| crystal | system | theory | remark | result |
|---|---|---|---|---|
| amorphous multicomponent oxide with In, Ga and Zn cations in a mole ratio of 3:1:2 | O atom (bonded to 3 In and 1 Ga; 3.61 Å from the defect) at interstitial H (charge -1; as a hydroxyl; nearest metals In at 2.5 Å, In at 2.6 Å, Zn at 2.6 Å, Zn at 2.7 Å and Zn at 2.7 Å) | r2SCAN | such values missed their lab check; a learned potential made the glass; metals trap two of the electrons, and in HSE06 such forms are almost never as stable as charge +1; includes a lasting rearrangement of the glass | ¹⁷O C_Q -2.10 MHz; ηQ 0.86 |
| amorphous InGaO_x (In/Ga = 1/5) | O atom (bonded to 3 Ga; 3.49 Å from the defect) at an O vacancy (charge 0; the missing O was bonded to 3 Ga; nearest metals Ga at 1.5 Å, Ga at 1.6 Å, Ga at 2.1 Å, Ga at 3.3 Å and Ga at 3.4 Å) | HSE06 on r2SCAN geometries | such values missed their lab check; a learned potential made the glass | ¹⁷O C_Q 5.03 MHz |
| amorphous multicomponent oxide with In, Ga and Zn cations in a mole ratio of 4:1:1 | O atom (bonded to 3 In and 1 Zn; to 2 In and 1 Zn without the defect; 3.71 Å from the defect) at an O vacancy with one H 3.6 Å away (charge -1; as H on metal; the missing O was bonded to 2 In, 1 Ga and 1 Zn; the metals nearest to the vacant site are Zn at 1.8 Å, In at 1.8 Å, Zn at 2.5 Å, In at 2.7 Å and In at 3.5 Å) | r2SCAN | such values missed their lab check; a learned potential made the glass; it may ionize in a larger cell; metals trap two of the electrons, and in HSE06 such forms are almost never as stable as charge +1 | ¹⁷O C_Q -3.13 MHz; ηQ 0.49 |
| amorphous In-Ga-Zn oxide (In:Ga:Zn = 2:1:1) | O atom (bonded to 3 In and 1 Ga; 3.01 Å from the defect) at interstitial H (charge +1; as a hydroxyl; nearest metals In at 2.5 Å, In at 2.5 Å, Ga at 2.5 Å, Ga at 2.5 Å and In at 2.9 Å) | HSE06 on r2SCAN geometries | such values missed their lab check; a learned potential made the glass | ¹⁷O C_Q -4.62 MHz |
| amorphous In2O3 | O atom (bonded to 4 In; 2.83 Å from the defect) at an O vacancy holding one H (charge +1; as H on metal; the missing O was bonded to 4 In; nearest metals In at 2.1 Å, In at 2.1 Å, In at 2.4 Å, In at 2.5 Å and In at 3.5 Å) | r2SCAN | such values missed their lab check; a learned potential made the glass | ¹⁷O C_Q 1.33 MHz; ηQ 0.52 |
| amorphous GaZnO_x (Ga/Zn = 2/1) | O atom (bonded to 2 Ga and 1 Zn; 3.77 Å from the defect) at interstitial H (charge -1; as a hydroxyl; nearest metals Ga at 2.5 Å, Zn at 2.5 Å, Zn at 2.5 Å, Ga at 3.0 Å and Ga at 3.0 Å) | HSE06 on r2SCAN geometries | such values missed their lab check; a learned potential made the glass; metals trap two of the electrons; includes a lasting rearrangement of the glass | ¹⁷O C_Q 5.22 MHz |
| amorphous InZnO_x (In/Zn = 1/2) | O atom (bonded to 2 In and 1 Zn; 3.76 Å from the defect) at an O vacancy holding two H (charge 0; as two H on metals; the missing O was bonded to 2 In and 2 Zn; nearest metals In at 2.1 Å, Zn at 2.2 Å, Zn at 2.4 Å, In at 2.8 Å and Zn at 3.0 Å) | LAK on r2SCAN geometries | such values missed their lab check; a learned potential made the glass; includes a lasting rearrangement of the glass | ¹⁷O C_Q 2.94 MHz |
| non-crystalline InGaZnO4 formed by cooling at 3 kelvin per picosecond | O atom (bonded to 1 In, 1 Ga and 2 Zn; 2.65 Å from the defect) at an O vacancy with one H 2.4 Å away (charge -1; as H on metal; the missing O was bonded to 2 Ga and 1 Zn; the metals nearest to the vacant site are Zn at 1.4 Å, Ga at 1.4 Å, Ga at 2.0 Å, Zn at 3.4 Å and Zn at 3.7 Å) | r2SCAN | such values missed their lab check; a learned potential made the glass; it may ionize in a larger cell; metals trap two of the electrons, and in HSE06 such forms are almost never as stable as charge +1 | ¹⁷O C_Q -3.54 MHz; ηQ 0.56 |
| amorphous GaZnO_x (Ga/Zn = 5/1) | O atom (bonded to 2 Ga; to 3 Ga without the defect; 1.61 Å from the defect) at interstitial H (charge +1; as a hydroxyl; nearest metals Ga at 2.3 Å, Ga at 2.4 Å, Ga at 2.5 Å, Ga at 2.6 Å and Ga at 3.4 Å) | r2SCAN | such values missed their lab check; a learned potential made the glass; includes a lasting rearrangement of the glass | ¹⁷O C_Q -4.92 MHz; ηQ 0.64 |
| amorphous GaZnO_x (Ga/Zn = 1/2) | O atom (bonded to 2 Ga and 1 Zn; 3.94 Å from the defect) at an O vacancy (charge +2; the missing O was bonded to 1 Ga and 3 Zn; nearest metals Zn at 2.3 Å, Zn at 2.8 Å, Zn at 3.3 Å, Zn at 3.3 Å and Zn at 3.6 Å) | LAK on r2SCAN geometries | such values missed their lab check; a learned potential made the glass; includes a lasting rearrangement of the glass | ¹⁷O C_Q 4.38 MHz |
| amorphous multicomponent oxide with In, Ga and Zn cations in a mole ratio of 5:1:3 | O atom (neighbours Ga at 1.89 Å (which has 5 O), In at 2.11 Å (4 O), In at 2.42 Å (6 O), In at 2.61 Å (6 O); 2.82 Å from the defect) at an O vacancy with one H 2.5 Å away (charge -1; as H on metal; the missing O was bonded to 2 In, 1 Ga and 1 Zn; the metals nearest to the vacant site are In at 1.8 Å, In at 1.9 Å, In at 2.7 Å, In at 3.3 Å and Ga at 3.6 Å) | r2SCAN | such values missed their lab check; a learned potential made the glass; it may ionize in a larger cell; metals trap two of the electrons, and in HSE06 such forms are almost never as stable as charge +1 | ¹⁷O C_Q -2.54 MHz; ηQ 0.69 |
| amorphous multicomponent oxide with In, Ga and Zn cations in a mole ratio of 1:4:1 | O atom (bonded to 2 In and 2 Ga at 1.89 to 2.55 Å), no defects, quench #3 | r2SCAN | such values missed their lab check; a learned potential made the glass | ¹⁷O C_Q -3.23 MHz; ηQ 0.44 |
| amorphous Ga2O3 | O atom (bonded to 3 Ga; 3.85 Å from the defect) at interstitial H (charge +1; as a hydroxyl; nearest metals Ga at 2.4 Å, Ga at 2.4 Å, Ga at 2.6 Å, Ga at 2.7 Å and Ga at 3.4 Å) | r2SCAN | such values missed their lab check; a learned potential made the glass | ¹⁷O C_Q 5.39 MHz; ηQ 0.35 |
| amorphous InGaO_x (In/Ga = 1/1) | O atom (bonded to 1 In and 2 Ga; 2.96 Å from the defect) at an O vacancy holding one H (charge -1; as H on metal; the missing O was bonded to 3 In and 1 Ga; nearest metals Ga at 1.9 Å, In at 2.4 Å, In at 2.6 Å, In at 2.7 Å and In at 3.1 Å) | LAK on r2SCAN geometries | such values missed their lab check; a learned potential made the glass; it may ionize in a larger cell; metals trap two of the electrons, and in HSE06 such forms are almost never as stable as charge +1; includes a lasting rearrangement of the glass | ¹⁷O C_Q 4.37 MHz |
| amorphous InGaO_x (In/Ga = 2/1) | O atom (bonded to 3 In; 3.58 Å from the defect) at interstitial H (charge -1; as a hydroxyl; nearest metals Ga at 2.4 Å, In at 2.5 Å, In at 2.7 Å, In at 2.9 Å and In at 3.0 Å) | HSE06 on r2SCAN geometries | such values missed their lab check; a learned potential made the glass; the structure isn't a minimum in HSE06; it may ionize in a larger cell; metals trap two of the electrons, and in HSE06 such forms are almost never as stable as charge +1 | ¹⁷O C_Q 3.12 MHz |
| amorphous multicomponent oxide with In, Ga and Zn cations in a mole ratio of 1:3:6 | O atom (bonded to 2 Ga and 1 Zn; 2.93 Å from the defect) at interstitial H (charge -1; as H on metal; nearest metals Zn at 1.6 Å, Zn at 1.8 Å, Ga at 2.5 Å, Zn at 3.1 Å and Zn at 3.3 Å) | r2SCAN | such values missed their lab check; a learned potential made the glass; usually not the lowest form at this charge | ¹⁷O C_Q 4.69 MHz; ηQ 0.25 |
| amorphous GaZnO_x (Ga/Zn = 1/5) | O atom (bonded to 2 Ga and 1 Zn; 3.59 Å from the defect) at interstitial H (charge +1; as a hydroxyl; nearest metals Ga at 2.4 Å, Zn at 2.4 Å, Zn at 2.5 Å, Ga at 2.6 Å and Zn at 2.7 Å) | HSE06 on r2SCAN geometries | such values missed their lab check; a learned potential made the glass | ¹⁷O C_Q 5.35 MHz |
| amorphous In-Zn oxide (In:Zn = 1:5) | O atom (bonded to 1 In and 3 Zn at 2.00 to 2.26 Å), defect-free, quenched sample 6 | HSE06 on r2SCAN geometries | such values missed their lab check; a learned potential made the glass | ¹⁷O C_Q 4.27 MHz |
| amorphous GaZnO_x (Ga/Zn = 1/1) | O atom (bonded to 1 Ga and 2 Zn; 2.74 Å from the defect) at an O vacancy holding one H (charge +1; as H on metal; the missing O was bonded to 2 Ga and 1 Zn; nearest metals Ga at 1.6 Å, Ga at 2.0 Å, Zn at 2.5 Å, Zn at 3.1 Å and Zn at 3.3 Å) | r2SCAN | such values missed their lab check; a learned potential made the glass | ¹⁷O C_Q 5.42 MHz; ηQ 0.16 |
| amorphous multicomponent oxide with In, Ga and Zn cations in a mole ratio of 2:3:1 | O atom (bonded to 2 In and 1 Zn at 1.95 to 2.08 Å), no defects, quench #4 | r2SCAN | such values missed their lab check; a learned potential made the glass | ¹⁷O C_Q 3.47 MHz; ηQ 0.67 |
| amorphous multicomponent oxide with In, Ga and Zn cations in a mole ratio of 2:1:3 | O atom (bonded to 1 In, 1 Ga and 2 Zn; 2.54 Å from the defect) at an O vacancy holding two H (charge 0; as two H on metals; the missing O was bonded to 3 In and 1 Zn; nearest metals In at 2.0 Å, Zn at 2.3 Å, In at 2.5 Å, In at 2.5 Å and Zn at 2.6 Å) | HSE06 on r2SCAN geometries | such values missed their lab check; a learned potential made the glass | ¹⁷O C_Q 2.24 MHz |
| amorphous In-Ga-Zn oxide (In:Ga:Zn = 1:2:1) | O atom (bonded to 1 In, 1 Ga and 1 Zn; 3.27 Å from the defect) at an O vacancy (charge +2; the missing O was bonded to 2 Ga and 2 Zn; nearest metals Ga at 2.1 Å, Zn at 2.2 Å, Zn at 2.5 Å, Ga at 2.6 Å and Ga at 3.4 Å) | r2SCAN | such values missed their lab check; a learned potential made the glass | ¹⁷O C_Q 2.61 MHz; ηQ 0.67 |
| amorphous InZnO_x (In/Zn = 1/3) | O atom (bonded to 2 In and 2 Zn at 2.04 to 2.17 Å), no defects, quench #5 | HSE06 on r2SCAN geometries | such values missed their lab check; a learned potential made the glass; the sign means little, as η is near 1 | ¹⁷O C_Q 2.63 MHz |
| amorphous multicomponent oxide with In, Ga and Zn cations in a mole ratio of 3:1:1 | O atom (bonded to 3 In and 1 Ga; 3.33 Å from the defect) at interstitial H (charge +1; as a hydroxyl; nearest metals Zn at 2.4 Å, Zn at 2.4 Å, In at 2.7 Å, In at 2.9 Å and Ga at 3.0 Å) | r2SCAN | such values missed their lab check; a learned potential made the glass | ¹⁷O C_Q -3.09 MHz; ηQ 0.83 |
| amorphous multicomponent oxide with In, Ga and Zn cations in a mole ratio of 1:3:2 | O atom (bonded to 3 Ga and 1 Zn at 1.94 to 2.09 Å), no defects, quench #6 | HSE06 on r2SCAN geometries | such values missed their lab check; a learned potential made the glass; the sign means little, as η is near 1 | ¹⁷O C_Q -2.60 MHz |
| amorphous InGaO_x (In/Ga = 1/2) | O atom (bonded to 1 In and 2 Ga; 2.38 Å from the defect) at interstitial H (charge -1; as H on metal; nearest metals Ga at 1.5 Å, Ga at 2.8 Å, Ga at 3.0 Å, Ga at 3.3 Å and In at 3.4 Å) | LAK on r2SCAN geometries | such values missed their lab check; a learned potential made the glass; usually not the lowest form at this charge | ¹⁷O C_Q 5.07 MHz |
| amorphous multicomponent oxide with In, Ga and Zn cations in a mole ratio of 5:1:6 | O atom (bonded to 4 Zn; 3.91 Å from the defect) at interstitial H (charge -1; as H on metal; nearest metals Zn at 1.7 Å, In at 1.9 Å, Zn at 2.2 Å, Zn at 3.3 Å and In at 3.5 Å) | HSE06 on r2SCAN geometries | such values missed their lab check; a learned potential made the glass; usually not the lowest form at this charge | ¹⁷O C_Q 2.47 MHz |
| amorphous In-Ga oxide (In:Ga = 3:1) | O atom (bonded to 3 In and 1 Ga at 1.85 to 2.36 Å), defect-free, quenched sample 8 | r2SCAN | such values missed their lab check; a learned potential made the glass | ¹⁷O C_Q -2.62 MHz; ηQ 0.65 |
| amorphous InZnO_x (In/Zn = 1/1) | O atom (bonded to 3 In and 1 Zn; 3.65 Å from the defect) at an O vacancy holding one H (charge +1; as H on metal; the missing O was bonded to 1 In and 3 Zn; nearest metals Zn at 2.0 Å, In at 2.2 Å, Zn at 2.3 Å, In at 3.0 Å and Zn at 3.1 Å) | HSE06 on r2SCAN geometries | such values missed their lab check; a learned potential made the glass; includes a lasting rearrangement of the glass | ¹⁷O C_Q 2.64 MHz |
| amorphous In-Zn oxide (In:Zn = 2:1) | O atom (bonded to 3 In and 1 Zn; 3.99 Å from the defect) at interstitial H (charge +1; as a hydroxyl; nearest metals Zn at 2.4 Å, In at 2.6 Å, In at 2.7 Å, In at 2.7 Å and Zn at 3.0 Å) | r2SCAN | such values missed their lab check; a learned potential made the glass; includes a lasting rearrangement of the glass | ¹⁷O C_Q -3.26 MHz; ηQ 0.45 |
| amorphous multicomponent oxide with In, Ga and Zn cations in a mole ratio of 1:1:2 | O atom (bonded to 2 In and 2 Zn; 2.66 Å from the defect) at an O vacancy with one H 2.1 Å away (charge -1; as H on metal; the missing O was bonded to 1 Ga and 3 Zn; the metals nearest to the vacant site are Ga at 1.5 Å, Zn at 1.7 Å, Zn at 1.8 Å, Zn at 2.0 Å and Zn at 3.3 Å) | LAK on r2SCAN geometries | such values missed their lab check; a learned potential made the glass; it may ionize in a larger cell; metals trap two of the electrons, and in HSE06 such forms are almost never as stable as charge +1 | ¹⁷O C_Q 1.58 MHz |
| amorphous multicomponent oxide with In, Ga and Zn cations in a mole ratio of 10:1:1 | O atom (bonded to 4 In; 2.99 Å from the defect) at interstitial H (charge -1; as H on metal; nearest metals Zn at 1.8 Å, In at 1.9 Å, In at 2.9 Å, In at 3.3 Å and In at 3.4 Å) | HSE06 on r2SCAN geometries | such values missed their lab check; a learned potential made the glass; the structure isn't a minimum in HSE06; usually not the lowest form at this charge | ¹⁷O C_Q -3.08 MHz |